Calculated properties

RhPtCu4 intermetallic (P4/mmm, #123) was studied in DFT-PBEsol, where its compression modulus equals 203 GPa.
In2SeS (P2/m) was studied in DFT (LDA) (remark: doubtful: it relaxed to a cell whose proportions differ from the given one's by over 8%), where its compression modulus equals 39 GPa.
Sn3Si11 (tin silicide) (R3m, #160) was studied in DFT-PBEsol, where its compression modulus equals 76 GPa.
PtAgCuAl3 (Pmm2) was studied in PET-OMAD-S (machine-learned potential), where its compression modulus equals 108 GPa.